{"compound": "Hf1 N1", "space_group": "Fm-3m, cubic", "system": "substitutional Bi on the N site", "method": "r²SCAN", "Bader charge of Bi [e]": -1.36, "magnetic moment of Bi [μB]": 0, "relaxation volume [Å³]": 27.1, "shortest Bi-Hf distance [Å]": 2.58, "shortest Bi-N distance [Å]": 3.25}
{"compound": "Si(111), with one Br on each top Si atom", "system": "etch step (*Si)3SiBr + H2O(g) → (*Si)2SiBr(OH) + *SiH (H2O breaking the Si-Si back bond), 1.15 nm² cell", "method": "HSE06-D3(BJ)//r2SCAN+rVV10 with a ωB97M-V cluster correction", "remark": "r2SCAN+rVV10 missed its lab check on barriers; a higher saddle may lie on the way", "activation barrier (from the adsorbed state) [eV]": 2.92, "overall barrier (largest rise from any state to a later one) [eV]": 2.92}
{"compound": "antiferrodistortive SrTiO₃", "system": "substitutional Ru on the Ti site, charge +1, spin 3/2, about C1 symmetry, nucleus: O with 1 Ru at 1.95 Å, 1 Ti at 1.98 Å and 2 Sr at 2.68 to 2.69 Å, 1.95 Å from the atom with the most spin", "method": "PBEsol on HSE06 geometries", "remark": "some of the distortion may be the host's own", "isotropic ¹⁷O hyperfine coupling a [MHz]": -0.31, "axial ¹⁷O hyperfine coupling b (A∥ = a + 2b) [MHz]": 3.11, "quadrupole coupling eQVzz/h of ¹⁷O [MHz]": -3.43, "net spin on the atom (in its Voronoi cell) [electrons]": 0.125}
{"compound": "4H-SiC", "system": "defect pair of substitutional vanadium on the Si site and the C vacancy, 4H polytype, charge 0, spin 1/2, on the hexagonal site of C and the hexagonal site of Si, about Cs symmetry, nucleus: Si with 4 C at 1.87 to 1.89 Å, 5.17 Å from the atom with the most spin, mean of 2 alike", "method": "DD-PBE0 on HSE06 geometries", "net spin on the atom (in its Voronoi cell) [electrons]": -0.007}
{"compound": "amorphous oxide of Ga and Zn in the atomic ratio 1:1", "system": "Ga atom (bonded to 4 O; 3.57 Å from the defect) at an O vacancy holding one H (charge +1; as H on metal; the missing O was bonded to 2 Ga and 1 Zn; nearest metals Ga at 1.8 Å, Ga at 2.7 Å, Zn at 3.0 Å, Zn at 3.5 Å and Ga at 3.6 Å)", "method": "LAK on r2SCAN geometries", "remark": "such values missed their lab check; a learned potential made the glass", "quadrupole coupling C_Q of ⁷¹Ga [MHz]": 13.3}
{"compound": "a shorted capacitor of wurtzite Al0.67Sc0.33N (0001) between Ti-ended TiN(111) electrodes", "system": "8 cation planes thick, ordered alloy with zigzag chains of the rarer cation, rock-salt TiN strained to fit the film, single domain, with 1/3 F added for each outermost cation at its top interface", "method": "PBEsol with a finer k-mesh on r2SCAN+rVV10 geometries", "remark": "not checked against measurements; the electrode is strained by up to 5.6%; an interface reacted", "energy difference between the polarities (polarized up minus down) [J/m²]": -0.46}
{"compound": "O diffusion along the coincidence interface of Cu(111) with O-terminated α-quartz SiO2(0001)", "system": "lattices matched 4:1 by surface cells, in-plane rotation 0°, SiO₂ lattice strained to fit by 2.8% and 2.8%", "method": "GGA-PBEsol", "remark": "the same calculation in r2SCAN missed its lab check; an idealized interface", "segregation energy from its most stable site in bulk Cu (negative if bound) [eV]": -1.29}
{"compound": "zincblende InP", "system": "interstitial Sn (Snᵢ) diffusion, path: the lowest for long-range travel, charge 0", "method": "r²SCAN", "remark": "a rival form or path lies close; this method missed its lab check", "migration volume (positive if pressure raises the barrier) [Å³]": 0.1, "slope of the migration barrier with tensile biaxial strain in the (001) plane (minimum over orientations) [meV/%]": -43, "slope of the migration barrier with tensile biaxial strain in the (001) plane (maximum over orientations) [meV/%]": 21, "slope of the migration barrier with tensile strain under uniaxial stress along [110] (minimum over orientations) [meV/%]": -41, "slope of the migration barrier with tensile strain under uniaxial stress along [110] (maximum over orientations) [meV/%]": 10}
{"compound": "interstitial H near the interface of SiO2 on the polar faces of GaN", "system": "1.8 Å into the amorphous SiO2 from interface 1, the Ga face, (0001), of GaN against SiO2, bonded to 1 O at charge +1, bonded to 1 Si at charge -1", "method": "HSE", "remark": "one site in one model; the H stays a proton, with its electrons on the stack's own atoms", "net spin moment (charge state 0) [μB]": 1, "length of the H atom's shortest bond, to O (charge state 0) [Å]": 0.997, "intrinsic atomic orbital (IAO) charge of the H atom (charge state 0) [e]": 0.34, "largest Hirshfeld spin of one atom, on Si (charge state 0) [μB]": 0.49}
{"compound": "thermal ALD of NiSi on Ni/Si-terminated NiSi(010) (axes b < a < c) from NiCp(NO), then SiH4, then H2", "system": "doses: 10 Pa for 2 s then 100 Pa for 10 s then 100 Pa for 10 s, with 5 s purges", "method": "a mean-field microkinetic model on r2SCAN+rVV10//rev-vdW-DF2 (worse than guessing on published processes)", "remark": "this model missed its lab check; growth from the precursor alone may be false; the model has no sink for the precursor's carbon, so any that stays limits growth; saturation is unsure, as dense layers rebuild the surface; no growth of NiSi, with solid SiO2 favoured; that may be false, as this functional puts deposition too far uphill", "net Ni growth per cycle (400 °C) [atoms/nm²]": 0.085, "net Si growth per cycle (400 °C) [atoms/nm²]": 0.17}
{"compound": "monoclinic HfO₂", "system": "defect pair of substitutional Si on the Hf site and an interstitial Cu atom, charge +2, spin 1/2, about C1 symmetry, nucleus: O with 1 Si at 1.84 Å, 1 Cu at 1.91 Å and 2 Hf at 2.40 to 2.42 Å, 1.91 Å from the atom with the most spin", "method": "HSE", "isotropic ¹⁷O hyperfine coupling a [MHz]": -31.4, "axial ¹⁷O hyperfine coupling b (A∥ = a + 2b) [MHz]": -17.7, "quadrupole coupling eQVzz/h of ¹⁷O [MHz]": 4.99, "field-gradient asymmetry η": 0.71, "net spin on the atom (in its Voronoi cell) [electrons]": 0.094, "net s spin on the atom (in its PAW sphere) [electrons]": 0.004}
{"compound": "amorphous 3:1:1 indium-gallium-zinc oxide", "system": "Ga atom (neighbours O at 1.84, 1.90 and 1.91 Å; nearest metal In at 3.03 Å; 1.87 Å from the defect) with the most spin in its sphere at an O vacancy with one H 2.2 Å away (charge 0; as H on metal; the missing O was bonded to 2 In and 1 Ga; the metals nearest to the vacant site are In at 1.7 Å, Ga at 1.9 Å, In at 2.9 Å, Zn at 3.2 Å and In at 3.4 Å)", "method": "r²SCAN", "remark": "not checked against measurements; a learned potential made the glass; it may ionize in a larger cell; this method's Ga and In couplings were 30 to 70% too small in two measured radicals; the isotropic part lacks core polarization; this form is never the stable one in HSE06", "isotropic ⁶⁹Ga hyperfine coupling [MHz]": 1154, "principal ⁶⁹Ga hyperfine value (smallest in size) [MHz]": 1109, "principal ⁶⁹Ga hyperfine value (middle in size) [MHz]": 1111, "principal ⁶⁹Ga hyperfine value (largest in size) [MHz]": 1242}
{"compound": "gas-phase abstraction Ir(EtCp)(CO)2 + Cl → Ir(cyclo[C(CH2CH2)CHCHCHCH])(CO)2 + HCl", "method": "ωB97X-D3(BJ)", "reaction entropy at 298 K and 1 bar [J/(mol K)]": 29.8, "zero-point contribution to the reaction enthalpy [kJ/mol]": -21.9}
{"compound": "amorphous SiO₂ (4.1 OH/nm²)", "system": "etch step (*O)SiF3 + HF(g) + NH3(g) → *OH + NH3(g) + SiF4(g) (HF breaking the last Si-O back bond, with NH3 as the proton's relay; once the site has reacted with 1 HF), 1.45 nm² cell, Si site starting with 1.56, 1.57 and 1.57 Å bonds to F and one 1.59 Å bond to O", "method": "r2SCAN+rVV10", "remark": "not checked against measurements; a proton is already shared or passed in the adsorbed state; one patch of a glass that a learned potential made; one site of one small amorphous model; the surface is metastable, as it has a lower form", "co-adsorption energy of both molecules before reaction (negative if bound) [eV]": -1.71}
{"compound": "an O vacancy with added 2 F near the interface of amorphous La2O3 on amorphous HfO2", "system": "0.5 Å into the amorphous HfO2 from interface 1", "method": "HISS", "remark": "one site in one model; a metastable level in HSE06; the glass itself may hold the carrier; includes a wider rearrangement of the stack; its depth differs with its charge; the same calculation in HSE06 missed its lab check", "transition level above valence band of amorphous La2O3 (+1/0) [eV]": 0.75}
{"compound": "polar Pca2_1 ZrO₂(001) slab between the (110) faces of two molybdenum electrodes shorted together", "system": "8 cation planes thick, bcc Mo strained to fit the film, abrupt single-domain model, polarization counted from cubic fluorite, with 1/2 F added for each outermost cation at its top interface, polarized away from the top interface", "method": "r2SCAN+rVV10", "remark": "the same calculation in HSE06 missed its lab check", "electron barrier (interface that the polarization points away from) [eV]": 1.46, "electron barrier (interface that the polarization points toward) [eV]": 1.42, "hole barrier (interface that the polarization points away from) [eV]": 2.96, "hole barrier (interface that the polarization points toward) [eV]": 3.00}